Relaxed structures from a DFT study of Na on Sn's site in Zn2SnO4 (P4122)

They can include metastable forms and reference structures, such as a clean host or a free molecule. Learned potentials proposed many of the starting structures, and made any amorphous part.

A periodic cell (NaO64Sn15Zn32, charge +2, net moment 1 μB), relaxed in HSE06 with forces of up to 0.19 eV/Å left:
112
Lattice="6.133 6.133 -8.6148 6.133 -6.133 -8.6148 -6.133 6.133 -8.6148" pbc="T T T"
Zn 4.683 6.102 -23.69
O 4.507 3.194 -21.645
O 4.542 6.051 -21.602
O 7.722 3.176 -21.458
Zn 6.089 4.726 -21.502
Zn 4.575 7.661 -20.469
O 2.926 4.523 -19.508
Sn 7.55 3.038 -19.394
O 6.195 4.529 -19.444
O 6.171 1.545 -19.348
O 9.051 1.565 -19.287
O 2.926 7.73 -19.307
Zn 4.584 4.498 -18.277
Na 3.26 1.161 -17.372
O 7.668 0.068 -17.294
O 7.717 2.928 -17.337
O 1.712 3.346 -17.336
O 1.551 6.248 -17.302
Sn 3.091 7.539 -17.264
O 1.613 9.048 -17.329
O 10.66 0.043 -17.184
Sn 9.136 1.426 -17.218
Zn 6.11 1.464 -17.246
O 4.551 6.161 -17.177
O 4.635 2.904 -17.119
O 1.513 2.261 -16.639
Zn 1.554 4.916 -15.92
Zn 1.526 10.156 -15.786
O 9.295 1.576 -15.174
O 3.166 7.736 -15.186
O -0.148 1.499 -15.091
O 6.025 1.556 -15.114
Sn -1.468 3.04 -15.065
Sn 4.711 3.101 -15.147
Zn -1.402 6.122 -15.088
Zn 4.77 6.129 -15.071
O -0.058 7.714 -15.137
Sn -1.485 9.163 -15.077
O 3.191 -1.603 -14.973
Zn 4.776 0.005 -15.015
O 3.217 1.502 -14.981
O -0.094 4.542 -15.005
O 3.216 4.562 -14.96
O 6.079 4.569 -15.037
O -0.108 10.662 -15.011
Zn 7.659 1.557 -13.991
Zn 1.54 7.64 -13.955
Zn 1.437 1.524 -13.913
O 4.58 3.204 -13.053
O 4.561 -2.934 -13.023
Sn 9.182 -1.425 -12.954
O 4.536 -0.069 -12.99
O -1.599 3.181 -13.015
Zn 6.138 4.702 -12.967
O -1.575 6.046 -12.992
O 4.583 6.056 -12.957
O 7.673 -2.91 -12.936
Sn 3.059 -1.463 -12.894
Zn 6.118 -1.398 -12.929
O 1.55 -0.123 -12.859
O 7.671 -0.08 -12.882
Zn -0.003 4.731 -12.919
Sn 3.095 4.674 -12.898
O 1.587 6.022 -12.874
O 1.606 3.183 -12.836
O 7.713 3.214 -12.823
Zn 4.588 1.576 -11.86
Zn -1.614 7.673 -11.855
Zn 4.538 7.679 -11.855
Sn 7.62 -3.096 -10.911
O 2.933 -1.623 -10.86
O 0.102 4.514 -10.866
O 2.949 4.516 -10.859
O -3.193 4.584 -10.857
O 6.226 -1.619 -10.831
Zn 1.366 -0.037 -10.762
Zn 7.498 -0.003 -10.789
Sn 1.462 3.024 -10.783
Sn 7.587 3.092 -10.767
Zn 1.358 6.112 -10.763
O -3.339 7.646 -10.826
O 6.21 -4.55 -10.657
O 0.072 1.551 -10.735
O 2.946 1.555 -10.699
O 6.214 1.605 -10.735
O 6.285 4.651 -10.75
Zn -1.51 4.375 -9.803
Zn 4.586 -1.565 -9.704
Zn 4.588 4.544 -9.704
Zn 5.899 -4.736 -8.723
O 1.578 0.057 -8.685
O 1.596 2.904 -8.726
O 4.57 0.052 -8.578
Zn 0.002 1.343 -8.636
Sn 3.074 1.415 -8.645
Zn 6.105 1.396 -8.648
O 4.543 -3.228 -8.522
O -1.572 2.87 -8.532
O 4.557 2.91 -8.53
O -1.295 5.88 -8.502
Zn 1.558 -1.559 -7.557
Zn 1.551 4.561 -7.587
O 3.203 1.55 -6.583
O -0.085 1.565 -6.536
Sn -1.445 3.044 -6.473
O -0.108 4.568 -6.477
O 3.208 -1.611 -6.39
O 3.192 4.542 -6.394
Zn 1.555 1.545 -5.461
O 1.562 -0.106 -4.383
Sn 3.079 -1.455 -4.337
Zn 1.407 0.078 -2.408

A periodic cell (NaO64Sn15Zn32, charge +1), relaxed in HSE06 with forces of up to 0.23 eV/Å left:
112
Lattice="6.133 6.133 -8.6148 6.133 -6.133 -8.6148 -6.133 6.133 -8.6148" pbc="T T T"
Zn 4.669 6.13 -23.702
O 4.538 3.235 -21.665
O 4.54 6.069 -21.598
O 7.715 3.195 -21.459
Zn 6.102 4.747 -21.519
Zn 4.559 7.675 -20.44
O 2.944 4.524 -19.473
O 6.215 4.558 -19.466
O 6.158 1.551 -19.378
Sn 7.539 3.037 -19.392
O 9.047 1.574 -19.296
O 2.919 7.72 -19.27
Zn 4.619 4.553 -18.292
Na 3.682 1.217 -17.889
O 7.709 2.913 -17.337
O 1.562 6.193 -17.269
O 1.597 9.025 -17.303
O 10.709 0.095 -17.189
Zn 6.139 1.354 -17.191
Sn 9.162 1.433 -17.236
O 4.738 2.977 -17.17
O 4.572 6.179 -17.173
Sn 3.087 7.524 -17.22
O 1.564 2.947 -17.132
O 2.12 1.703 -16.565
Zn 7.667 4.569 -16.172
Zn 1.539 4.71 -16.001
Zn 1.553 10.201 -15.799
O 2.736 1.881 -15.339
O -0.174 1.568 -15.16
O 9.269 1.586 -15.175
Sn 4.667 3.112 -15.214
O 3.177 7.717 -15.153
Zn 4.875 -0.108 -15.129
O 5.972 1.57 -15.062
Sn -1.522 3.076 -15.06
Zn -1.404 6.139 -15.083
Zn 4.778 6.122 -15.051
O -0.066 7.738 -15.13
Sn -1.481 9.203 -15.096
O 9.325 -1.565 -15.002
O -0.12 4.548 -15.004
O 3.22 4.622 -14.978
O 6.067 4.551 -15.029
O -0.096 10.698 -15.036
Zn 7.63 1.559 -13.976
Zn 1.546 7.643 -13.956
Zn 1.316 1.549 -13.885
O 4.496 3.147 -13.118
O 4.546 -2.963 -12.983
O 4.556 -0.089 -13.018
O -1.627 3.18 -13.007
Zn 6.127 4.653 -12.978
O -1.574 6.036 -13.013
O 7.683 -2.893 -12.866
Sn 3.075 -1.456 -12.901
Zn 6.132 -1.421 -12.889
Sn 9.176 -1.423 -12.937
O 1.563 -0.097 -12.888
Zn -0.01 4.728 -12.914
Sn 3.078 4.67 -12.916
O 1.577 6.028 -12.866
O 4.588 6.025 -12.926
O 7.685 -0.062 -12.84
O 1.565 3.197 -12.831
O 7.702 3.203 -12.8
Zn -1.573 7.697 -11.966
Zn 4.586 1.547 -11.887
Zn 4.556 7.66 -11.822
O -3.361 7.653 -11.067
O 2.923 -1.604 -10.861
O 0.082 4.521 -10.857
O 2.952 4.509 -10.871
Sn 7.646 -3.1 -10.812
Zn 1.387 -0.019 -10.765
Zn 7.508 0.004 -10.763
Sn 1.45 3.045 -10.776
O -3.207 4.591 -10.833
O 6.262 4.625 -10.759
Zn 1.336 6.112 -10.761
O 6.254 -1.629 -10.744
O 0.077 1.553 -10.74
O 2.94 1.562 -10.694
O 6.205 1.602 -10.721
Sn 7.59 3.093 -10.742
O 6.219 -4.559 -10.598
Zn 4.565 -1.548 -9.697
Zn 4.581 4.588 -9.697
Zn -1.483 4.5 -9.646
O 1.58 0.062 -8.68
O 1.583 2.907 -8.72
O 1.605 6.174 -8.688
Zn 5.968 -4.595 -8.627
O 4.562 0.069 -8.566
Zn 0.003 1.362 -8.623
Sn 3.067 1.433 -8.633
Zn 6.119 1.372 -8.629
O 4.493 -3.178 -8.515
O -1.573 2.856 -8.497
O 4.546 2.933 -8.535
O -1.242 5.933 -8.43
Zn 1.516 4.562 -7.563
O 3.203 1.583 -6.569
O -0.067 1.528 -6.505
O 3.17 -1.589 -6.365
Sn -1.419 3.014 -6.437
O -0.01 4.448 -6.326
O -2.921 4.504 -6.343
Zn 1.564 1.571 -5.403
O 1.531 -0.128 -4.392
Sn 3.061 -1.445 -4.3
Zn 1.364 0.075 -2.416

A periodic cell (NaO64Sn15Zn32, net moment 1 μB), relaxed in HSE06 with forces of up to 0.17 eV/Å left:
112
Lattice="6.133 6.133 -8.6148 6.133 -6.133 -8.6148 -6.133 6.133 -8.6148" pbc="T T T"
Zn 4.787 6.152 -23.723
O 4.553 3.219 -21.649
O 4.575 6.066 -21.627
Zn 6.134 4.752 -21.534
O 7.716 3.187 -21.432
Zn 4.583 7.663 -20.482
O 2.96 4.572 -19.495
O 6.219 4.576 -19.454
Sn 7.559 3.063 -19.382
O 6.162 1.579 -19.289
O 9.044 1.58 -19.283
O 2.946 7.73 -19.293
Zn 4.607 4.563 -18.291
O 1.366 3.044 -17.369
O 7.635 0.136 -17.26
O 7.761 2.97 -17.322
O 1.557 6.194 -17.299
O 1.587 8.993 -17.34
O 10.761 0.136 -17.202
Sn 9.198 1.441 -17.231
Na 3.065 1.727 -17.232
Zn 6.181 1.652 -17.173
O 4.573 6.194 -17.162
Sn 3.065 7.515 -17.231
O 4.764 3.044 -17.093
Zn 1.522 4.563 -16.171
Zn 7.652 4.605 -16.138
Zn 1.589 10.372 -15.973
O -0.032 1.579 -15.172
O 9.352 1.579 -15.178
O 3.184 7.73 -15.169
O 5.971 -1.486 -15.083
O 6.057 1.56 -15.134
Sn -1.429 3.063 -15.08
Sn 4.648 3.076 -15.084
Zn -1.38 6.148 -15.079
Zn 4.753 6.129 -15.063
O -0.068 7.73 -15.133
Sn -1.458 9.212 -15.086
O -0.06 10.692 -15.051
O 9.333 -1.564 -15.008
O 3.304 1.563 -14.998
O -0.089 4.576 -15.007
O 3.17 4.572 -14.966
O 6.051 4.568 -14.988
O 3.198 -1.622 -14.895
Zn 4.667 0.108 -14.887
Zn 7.687 1.55 -14.019
Zn 1.623 1.552 -14.019
Zn 1.547 7.663 -13.98
O 4.559 -2.945 -12.996
O -1.586 3.187 -13.029
O 4.569 3.253 -12.979
O -1.582 6.048 -12.987
O 4.55 6.074 -12.96
O 7.694 -2.88 -12.868
Sn 3.076 -1.46 -12.858
Zn 6.148 -1.397 -12.921
Sn 9.203 -1.429 -12.939
O 1.579 -0.085 -12.86
O 4.573 -0.095 -12.869
O 7.714 -0.059 -12.887
O 7.704 3.188 -12.851
Sn 3.06 4.704 -12.907
Zn 6.115 4.736 -12.925
Zn -0.003 4.751 -12.928
O 1.577 3.219 -12.813
O 1.555 6.066 -12.835
Zn 4.572 1.594 -11.845
Zn -1.626 7.685 -11.828
Zn 4.576 7.683 -11.828
O -3.201 4.511 -10.952
O 6.212 -1.565 -10.859
Sn 7.615 -3.056 -10.763
O 2.925 -1.6 -10.829
Zn 1.377 0.015 -10.768
Zn 7.51 -0.004 -10.784
Sn 1.455 3.078 -10.762
Sn 7.575 3.075 -10.791
O 0.058 4.559 -10.796
O 2.93 4.569 -10.839
O 6.293 4.647 -10.764
O -3.307 7.695 -10.849
O 6.206 -4.573 -10.713
O 0.065 1.597 -10.715
O 2.926 1.596 -10.672
O 6.207 1.594 -10.731
Zn 1.343 6.152 -10.739
Zn -1.592 4.239 -9.874
Zn 4.611 -1.528 -9.709
Zn 4.614 4.621 -9.697
Zn 6.082 -4.481 -8.674
O 1.571 0.093 -8.661
O 1.582 2.955 -8.7
O -2.415 5.749 -8.655
O 4.559 0.093 -8.571
Zn 0.001 1.381 -8.603
Zn 6.129 1.382 -8.629
Sn 3.065 1.46 -8.616
O -3.721 5.749 -8.577
O 4.502 -3.163 -8.525
O -1.589 2.86 -8.507
O 4.547 2.955 -8.533
Zn 1.516 4.621 -7.535
O 3.204 1.596 -6.56
O -0.077 1.594 -6.502
O 3.205 -1.599 -6.403
Sn -1.446 3.075 -6.442
Zn 1.558 1.593 -5.387
Sn 3.053 -1.461 -4.373
O 1.557 -0.095 -4.363
Zn 1.463 0.108 -2.345

A periodic cell (NaO64Sn15Zn32, charge -1), relaxed in HSE06 with forces of up to 0.17 eV/Å left:
112
Lattice="6.133 6.133 -8.6148 6.133 -6.133 -8.6148 -6.133 6.133 -8.6148" pbc="T T T"
Zn 4.786 6.146 -23.721
O 4.567 3.227 -21.66
O 4.578 6.069 -21.627
Zn 6.143 4.747 -21.548
O 7.715 3.183 -21.426
Zn 4.574 7.674 -20.474
O 2.868 1.609 -19.483
O 2.952 4.575 -19.503
O 6.218 4.572 -19.453
Sn 7.568 3.071 -19.382
O 6.173 1.582 -19.288
O 9.054 1.582 -19.281
O 2.936 7.694 -19.299
Zn 4.597 4.562 -18.294
O 1.357 3.062 -17.379
O 7.643 0.129 -17.262
O 7.762 2.973 -17.323
O 1.559 6.194 -17.294
O 1.582 8.994 -17.343
O 10.753 0.13 -17.199
Sn 9.197 1.438 -17.232
Zn 6.16 1.639 -17.186
Na 3.065 1.725 -17.231
O 4.571 6.193 -17.168
Sn 3.066 7.526 -17.23
O 4.773 3.061 -17.083
Zn 1.533 4.563 -16.168
Zn 7.64 4.604 -16.137
Zn 1.611 10.552 -16.089
O 6.023 1.517 -15.157
O -0.044 1.582 -15.173
O 9.342 1.582 -15.182
O 3.194 7.694 -15.161
O 5.965 -1.514 -15.095
Zn 4.515 0.041 -15.109
Sn -1.438 3.072 -15.078
Sn 4.659 3.061 -15.066
Zn -1.376 6.148 -15.074
Zn 4.752 6.116 -15.063
O -0.067 7.722 -15.13
Sn -1.441 9.214 -15.095
O -0.05 10.695 -15.07
O 9.336 -1.563 -15.019
O 3.263 1.609 -14.979
O -0.088 4.573 -15.009
O 3.178 4.575 -14.96
O 6.06 4.563 -14.964
Zn 7.652 1.542 -14.039
Zn 1.602 1.558 -14.008
Zn 1.556 7.673 -13.987
O 4.567 -2.957 -12.985
Zn 6.135 -1.354 -12.968
O -1.585 3.183 -13.035
O 4.57 3.257 -12.964
O -1.579 6.046 -12.987
O 7.694 -2.875 -12.883
Sn 3.082 -1.461 -12.865
Sn 9.208 -1.428 -12.947
O 1.576 -0.086 -12.86
O 4.553 -0.088 -12.934
O 7.718 -0.06 -12.901
O 7.696 3.175 -12.863
Zn -0.013 4.747 -12.914
Sn 3.057 4.706 -12.902
Zn 6.128 4.779 -12.879
O 4.546 6.074 -12.946
O 1.563 3.228 -12.801
O 1.552 6.068 -12.835
Zn 4.565 1.568 -11.875
Zn -1.605 7.691 -11.839
O -3.178 4.459 -10.961
O 6.203 -1.571 -10.883
Sn 7.604 -3.073 -10.78
O 2.933 -1.589 -10.828
Zn 1.372 0.015 -10.773
Zn 7.51 -0.017 -10.784
Sn 7.576 3.048 -10.799
Sn 1.437 3.081 -10.751
O 0.047 4.562 -10.778
O 2.926 4.569 -10.829
O 6.297 4.619 -10.752
O 6.24 -4.616 -10.69
O 0.064 1.589 -10.717
O 2.92 1.597 -10.672
O 6.197 1.573 -10.74
Zn 1.344 6.147 -10.741
Zn -4.518 6.174 -10.737
Zn -1.614 4.42 -9.759
Zn 4.623 -1.53 -9.71
Zn 4.622 4.614 -9.702
Zn 6.103 -4.494 -8.661
O 1.567 0.09 -8.663
O 1.58 2.947 -8.694
O -3.808 5.801 -8.671
O 4.562 0.09 -8.57
Zn -0.008 1.385 -8.602
Zn 6.138 1.385 -8.63
Sn 3.065 1.454 -8.615
O -2.328 5.801 -8.561
O 4.5 -3.161 -8.523
O -1.585 2.862 -8.506
O 4.55 2.948 -8.539
Zn 1.507 4.614 -7.531
O 3.21 1.596 -6.559
O -0.066 1.573 -6.492
O 3.197 -1.589 -6.404
Sn -1.447 3.047 -6.435
O -2.958 4.458 -6.271
Zn 1.565 1.568 -5.357
Sn 3.048 -1.461 -4.368
O 1.578 -0.088 -4.298
Zn -1.521 1.543 -3.194

A periodic cell (NaO64Sn15Zn32, charge -2, net moment 1 μB), relaxed in HSE06 with forces of up to 0.11 eV/Å left:
112
Lattice="6.133 6.133 -8.6148 6.133 -6.133 -8.6148 -6.133 6.133 -8.6148" pbc="T T T"
Zn 4.759 6.14 -23.701
O 4.544 3.211 -21.643
O 4.559 6.059 -21.597
Zn 6.13 4.746 -21.536
O 7.717 3.193 -21.438
Zn 4.58 7.682 -20.471
O 2.943 4.571 -19.482
O 6.217 4.571 -19.452
O 6.2 1.573 -19.362
Sn 7.568 3.065 -19.379
O 9.053 1.577 -19.291
O 2.94 7.719 -19.292
Zn 4.59 4.549 -18.283
O 7.684 0.098 -17.282
Zn 6.017 1.431 -17.257
O 7.742 2.943 -17.333
O 1.387 3.025 -17.346
O 1.565 6.215 -17.282
O 1.584 9.039 -17.325
O 10.715 0.098 -17.183
Zn 0.113 1.434 -17.209
Sn 9.199 1.45 -17.232
Na 3.066 1.52 -17.232
O 4.566 6.215 -17.183
Sn 3.066 7.563 -17.233
O 4.745 3.025 -17.119
Zn 1.542 4.549 -16.182
Zn 7.647 4.564 -16.146
Zn 1.553 10.673 -16.134
O 9.345 1.577 -15.173
O 3.192 7.718 -15.174
Zn 4.641 0.051 -15.103
O -0.067 1.573 -15.103
O 6.074 1.563 -15.121
Sn 4.66 3.042 -15.114
Sn -1.436 3.065 -15.086
Zn -1.39 6.133 -15.077
Zn 4.752 6.12 -15.079
O -0.081 7.715 -15.128
Sn -1.458 9.204 -15.075
O 6.034 -1.567 -15.015
O 9.323 -1.577 -14.994
O 3.281 1.575 -14.99
O -0.085 4.571 -15.013
O 3.189 4.571 -14.983
O 6.053 4.561 -14.992
O -0.083 10.682 -15.016
Zn 1.619 1.554 -14.028
Zn 7.674 1.551 -14.017
Zn 1.552 7.683 -13.994
O 4.528 -2.949 -13.021
O -1.585 3.192 -13.027
O 4.572 3.241 -13
O -1.572 6.049 -12.986
O 4.544 6.075 -12.976
O 7.693 -2.892 -12.85
Sn 3.069 -1.449 -12.907
Zn 6.141 -1.384 -12.931
Sn 9.193 -1.443 -12.919
O 1.571 -0.084 -12.864
O 4.565 -0.101 -12.936
O 7.722 -0.058 -12.874
Zn 0.002 4.746 -12.929
Sn 3.072 4.69 -12.93
Zn 6.123 4.748 -12.919
O 1.573 6.06 -12.868
O 1.587 3.211 -12.822
O 7.736 3.184 -12.829
Zn 4.585 1.568 -11.891
Zn -1.62 7.686 -11.821
O 2.934 -1.594 -10.852
O 6.212 -1.571 -10.858
O -3.178 4.516 -10.888
O 2.942 4.556 -10.856
O -3.283 7.707 -10.86
Zn 1.389 0 -10.773
Zn 7.513 -0.013 -10.771
Sn 1.457 3.071 -10.774
Sn 7.58 3.068 -10.772
O 0.082 4.548 -10.834
O 6.232 4.567 -10.834
Zn 1.373 6.139 -10.764
O 6.191 -4.571 -10.729
Sn 7.605 -3.089 -10.737
O 0.08 1.581 -10.722
O 2.937 1.59 -10.675
O 6.205 1.578 -10.73
Zn 4.617 -1.568 -9.705
Zn -1.553 4.543 -9.713
Zn 4.618 4.609 -9.703
O 1.572 0.079 -8.664
O 1.587 2.941 -8.711
O -4.654 6.047 -8.701
O 4.56 0.079 -8.571
Zn -0.002 1.391 -8.611
Sn 3.066 1.446 -8.618
Zn 6.134 1.391 -8.624
O 4.523 -3.19 -8.517
O -1.584 2.905 -8.524
O 4.545 2.941 -8.524
O -1.482 6.049 -8.534
Zn 1.514 4.61 -7.532
O 3.195 1.589 -6.56
O -0.073 1.578 -6.505
Sn -1.448 3.068 -6.463
O 3.198 -1.594 -6.383
O -2.956 4.515 -6.346
Zn 1.547 1.568 -5.345
Sn 3.063 -1.45 -4.328
O 1.567 -0.101 -4.3
Zn -1.543 1.551 -3.218
Zn 1.491 0.051 -2.135

A periodic cell (NaO64Sn15Zn32, charge -3), relaxed in HSE06 with forces of up to 0.12 eV/Å left:
112
Lattice="6.133 6.133 -8.6148 6.133 -6.133 -8.6148 -6.133 6.133 -8.6148" pbc="T T T"
Zn 4.758 6.139 -23.708
O 6.045 4.55 -23.617
O 4.543 3.211 -21.64
O 4.554 6.063 -21.591
Zn 6.129 4.751 -21.54
O 7.716 3.199 -21.443
O 2.944 4.57 -19.475
O 6.216 4.576 -19.453
O 6.209 1.578 -19.388
Sn 7.569 3.071 -19.381
O 9.057 1.591 -19.299
O 2.939 7.709 -19.294
Zn 4.588 4.539 -18.277
O 7.719 0.092 -17.299
Zn 5.997 1.385 -17.274
O 1.394 3.019 -17.341
O 7.749 2.96 -17.339
O 1.566 6.214 -17.279
O 1.578 9.03 -17.329
O 10.678 0.093 -17.165
Zn 0.135 1.385 -17.19
Na 3.066 1.399 -17.233
Sn 9.199 1.461 -17.233
O 4.566 6.214 -17.185
Sn 3.066 7.565 -17.232
O 4.737 3.019 -17.124
Zn 1.544 4.54 -16.188
Zn 7.647 4.564 -16.144
Zn 4.658 0.036 -15.165
O 9.341 1.591 -15.166
O 3.193 7.709 -15.17
O -0.077 1.578 -15.077
O 6.089 1.576 -15.103
Sn 4.665 3.031 -15.125
Sn -1.437 3.071 -15.084
Zn -1.393 6.135 -15.074
Zn 4.748 6.115 -15.081
O -0.083 7.712 -15.124
Sn -1.457 9.206 -15.075
O 9.318 -1.58 -14.989
O 3.285 1.572 -14.978
O -0.084 4.577 -15.012
O 3.188 4.569 -14.989
O 6.054 4.566 -14.994
Zn 1.622 1.555 -14.037
Zn 7.676 1.556 -14.012
Zn 1.553 7.689 -13.995
O 4.522 -2.947 -13.023
O -1.584 3.199 -13.022
O 4.569 3.241 -13.005
O -1.57 6.055 -12.986
O 4.542 6.078 -12.98
Sn 3.067 -1.44 -12.923
Zn 6.14 -1.383 -12.929
Sn 9.191 -1.443 -12.916
O 1.569 -0.078 -12.864
O 4.567 -0.099 -12.942
O 7.723 -0.055 -12.87
Sn 3.074 4.69 -12.934
Zn 6.125 4.749 -12.921
Zn 0.003 4.751 -12.925
O 1.578 6.063 -12.873
O 7.695 -2.892 -12.845
O 1.588 3.211 -12.825
O 7.743 3.186 -12.828
Zn -1.554 1.556 -11.855
Zn 4.59 1.568 -11.903
Zn -1.622 7.688 -11.813
O 2.937 -1.583 -10.86
O 6.211 -1.567 -10.856
O -3.17 4.505 -10.878
O 6.204 4.537 -10.86
O 2.947 4.553 -10.861
O -3.286 7.705 -10.873
Zn 1.392 0.002 -10.776
Zn 7.517 -0.019 -10.769
Sn 1.456 3.074 -10.775
Sn 7.579 3.068 -10.772
O 0.087 4.55 -10.847
Zn 1.374 6.139 -10.757
O 6.176 -4.557 -10.748
Sn 7.599 -3.101 -10.726
O 0.082 1.578 -10.726
O 2.94 1.59 -10.678
O 6.206 1.57 -10.732
Zn 4.618 -1.569 -9.706
Zn -1.542 4.605 -9.668
Zn 4.627 4.63 -9.693
O 1.572 0.082 -8.664
O 1.585 2.942 -8.712
O -4.736 6.057 -8.723
O 4.559 0.082 -8.572
Zn -0.005 1.394 -8.612
Zn 6.136 1.394 -8.623
Sn 3.066 1.451 -8.617
O 4.516 -3.173 -8.511
O -1.578 2.897 -8.521
O 4.547 2.942 -8.524
O -1.398 6.057 -8.512
Zn -4.592 4.604 -7.568
Zn 1.505 4.629 -7.541
O 3.192 1.59 -6.557
O -0.074 1.57 -6.503
Sn -1.448 3.067 -6.464
O 3.195 -1.583 -6.375
O -2.964 4.505 -6.357
O -0.072 4.536 -6.375
Zn 1.542 1.568 -5.332
Sn 3.064 -1.44 -4.313
O 1.565 -0.099 -4.293
Zn -1.545 1.556 -3.224
Zn 1.473 0.036 -2.071

A periodic cell (NaO64Sn15Zn32, charge -2, net moment 1 μB), relaxed in HSE06 with forces of up to 0.11 eV/Å left:
112
Lattice="6.133 6.133 -8.6148 6.133 -6.133 -8.6148 -6.133 6.133 -8.6148" pbc="T T T"
Zn 4.757 6.146 -23.702
O 4.542 3.212 -21.639
O 4.561 6.064 -21.597
Zn 6.128 4.745 -21.528
O 7.718 3.199 -21.438
O 2.948 4.574 -19.48
O 6.218 4.573 -19.452
O 6.205 1.571 -19.38
Sn 7.567 3.064 -19.373
O 9.059 1.584 -19.292
O 2.937 7.726 -19.289
Zn 4.598 4.544 -18.277
O 1.399 3.013 -17.35
O 7.714 0.085 -17.293
Zn 5.984 1.371 -17.277
Na 3.085 1.49 -17.253
O 7.754 2.95 -17.335
O 1.566 6.213 -17.284
O 1.583 9.034 -17.322
O 10.726 0.112 -17.183
Zn 0.049 1.512 -17.226
Sn 9.191 1.452 -17.228
O 4.571 6.211 -17.183
Sn 3.072 7.556 -17.231
O 4.656 -0.06 -17.137
O 4.745 3.021 -17.125
Zn 1.547 4.543 -16.182
Zn 7.645 4.559 -16.148
Zn 1.548 10.582 -16.075
Zn 4.649 0.038 -15.161
O 9.347 1.581 -15.168
O 3.191 7.715 -15.171
O -0.066 1.579 -15.112
O 6.079 1.567 -15.11
Sn 4.662 3.03 -15.125
Sn -1.438 3.068 -15.079
Zn -1.388 6.135 -15.077
Zn 4.753 6.111 -15.081
O -0.079 7.719 -15.127
Sn -1.467 9.203 -15.072
O 6.05 -1.587 -14.998
O 9.325 -1.573 -14.992
O 3.268 1.573 -15.003
O -0.083 4.573 -15.012
O 3.191 4.568 -14.986
O 6.052 4.558 -14.995
O -0.09 10.681 -15.012
Zn 1.62 1.557 -14.025
Zn 7.67 1.557 -14.016
Zn 1.554 7.682 -13.986
O 4.527 -2.951 -13.017
O -1.587 3.192 -13.022
O 4.58 3.242 -13.002
O -1.572 6.053 -12.988
O 4.554 6.069 -12.97
Sn 3.074 -1.444 -12.909
Zn 6.141 -1.373 -12.938
Sn 9.194 -1.437 -12.921
O 1.569 -0.084 -12.868
O 4.566 -0.097 -12.946
O 7.724 -0.05 -12.868
Sn 3.076 4.687 -12.933
Zn 6.124 4.733 -12.93
Zn 0.006 4.751 -12.924
O 1.58 6.059 -12.869
O 7.697 -2.891 -12.847
O 1.589 3.211 -12.824
O 7.729 3.195 -12.824
Zn 4.588 1.567 -11.899
Zn -1.552 1.552 -11.849
Zn -1.618 7.684 -11.817
O 2.936 -1.588 -10.855
O 6.212 -1.564 -10.857
O -3.184 4.538 -10.88
O 2.946 4.55 -10.862
O -3.295 7.699 -10.864
Zn 1.391 0.001 -10.774
Zn 7.514 -0.003 -10.773
Sn 1.455 3.07 -10.774
Sn 7.588 3.085 -10.769
O 0.085 4.548 -10.843
O 6.243 4.598 -10.794
Zn 1.375 6.136 -10.759
O 6.193 -4.563 -10.728
Sn 7.61 -3.076 -10.74
O 0.081 1.576 -10.724
O 2.941 1.589 -10.68
O 6.209 1.595 -10.729
Zn 4.611 -1.56 -9.709
Zn -1.535 4.596 -9.67
Zn 4.595 4.615 -9.695
O 1.573 0.078 -8.663
O 1.587 2.94 -8.711
O -4.751 5.99 -8.691
O 4.562 0.081 -8.571
Zn -0.001 1.392 -8.614
Sn 3.064 1.448 -8.623
Zn 6.133 1.388 -8.624
O 4.523 -3.18 -8.516
O -1.585 2.9 -8.516
O 4.546 2.944 -8.522
Zn 1.506 4.616 -7.538
O 3.193 1.588 -6.561
O -0.075 1.568 -6.505
Sn -1.444 3.064 -6.457
O 3.198 -1.593 -6.376
O -2.967 4.504 -6.35
Zn 1.545 1.578 -5.357
Sn 3.068 -1.449 -4.32
O 1.563 -0.1 -4.32
Zn -1.55 1.551 -3.221
Zn 1.476 0.075 -2.225
